DFT results

Formula; Symmetry; System; measured; Functional; Remark; Result
NbMoN; P4/nmm; -; -; optB88-vdW; -; DOS within ~0.2 eV of EF 0.321 states/eV per atom
OsLaRa2O6; Fm-3m, #225; -; -; r2SCAN+rVV10; not the ground state; largest on-site spin moment 1.607 μ_B
AgLu2O2; I4/mmm, #139; -; -; MACE-MPA-0 (machine-learned potential); -; average volume per atom 17.3 Å³ per atom
SnSrNa2I6; R3, #146; -; -; PBEsol+D3; -; formation enthalpy -1.58 eV atom⁻¹
ordered Ba0.5Sr0.5F; R-3m, #166; -1.5% biaxial strain in the (0001) plane; -; HSE12s; -; theoretical electronic band gap 0.00 eV
GaIr2Y2; Immm, #71; -; -; DFT (r2SCAN); -; "ρ 10.44 g/cc; average distance from each atom to its closest neighbor 2.716 Å; lattice parameter along the a axis 4.116 Å; b-axis length 5.803 Å; c 8.418 Å; mean Ir-site bond distance (CN = 10) 2.880 Å"
In2Au; Fm-3m, #225; +0.75% uniaxial strain along [110]; unstrained In2Au (Fm-3m): band gap = 0 eV (a metal, no gap); PBEsol+SOC; -; theoretical electronic band gap 0.00 eV
MoVS4; Pm, #6; -; -; r2SCAN+D3(BJ); without LO-TO splitting; ω_max(Γ) 420 cm⁻¹
MgV2O6; C2/m; -; -; DFT (r2SCAN); doubtful: the cells may differ in a second way, such as a distortion that only some of them made, so their differences needn't come from the stated change; theoretical direct gap Eg,dir 3.057 eV
alpha-tin monosulfide; Pnma, #62; +1% uniaxial strain along [001]; unstrained SnS (herzenbergite, Pnma): band gap = 1.1 eV (indirect); optPBE-vdW; -; theoretical electronic band gap 1.08 eV
IrCo3Nb4; I4/mmm, #139; -3% uniaxial strain along [110]; -; MGGAC; -; DOS within ~0.2 eV of EF 0.963 states/eV per atom
TiAu2Cu; P4/mmm; -; -; DFT (PBEsol); -; formation enthalpy -0.27 eV atom⁻¹
TiYGe; P4/nmm, #129; on the lattice of YZrGe; -; optB88-vdW; -; DOS within ~0.2 eV of EF 1.054 states/eV per atom
Ag4Si; Im-3m, #229; -; -; AM05; -; average volume per atom 19.5 Å³ per atom
CoRh2Hf; P4/mmm, #123; -; -; MACE-MPA-0 (machine-learned potential); without LO-TO splitting; ω_max(Γ) 185 cm⁻¹
SnMgTeO6; P312, #149; -; -; SCAN+rVV10; -; theoretical direct gap Eg,dir 2.841 eV
Mn3Fe; Pm-3m; -; -; DFT (LDA); -; theoretical electronic band gap 0.00 eV
Sr2YScAg4Zn2; C222; -; -; DFT (r2SCAN); without LO-TO splitting; ω_max(Γ) 195 cm⁻¹
V2GeSi3; Amm2; -; -; DFT (PBEsol); -; bulk resistivity at room temperature 11.5 μΩ-cm
InAu2Ag; P4/mmm, #123; -; -; DFT (PBEsol); without LO-TO splitting; ω_max(Γ) 148 cm⁻¹
AgIrSc2; P4/mmm, #123; -; -; DFT (PBEsol); -; "DOS within ~0.2 eV of EF 0.653 states/eV per atom; average Fermi velocity 3.774 10⁵ m/s; VRH shear modulus G 37.68 GPa; VRH Young's modulus 102.2 GPa; c11 158.2 GPa; c12 101.9 GPa"
LuScN2; P3m1; -; -; DFT (PBEsol); -; "DOS within ~0.4 eV of EF 0.052 states/eV per atom; VRH shear modulus G 156.2 GPa; VRH Young's modulus 370.6 GPa; c11 404.1 GPa; c12 94.16 GPa; c13 92.41 GPa"
Hg3La2Sr; P4/mmm, #123; -; -; hybrid DFT (HSE06); without LO-TO splitting; ω_max(Γ) 103 cm⁻¹
PbCdP2; I-42d, #122; -; -; PET-OMat-S (machine-learned potential); -; "VRH shear modulus G 21.12 GPa; VRH Young's modulus 55.23 GPa; c11 64.33 GPa; c12 39.42 GPa; c13 39.47 GPa; c33 65.48 GPa"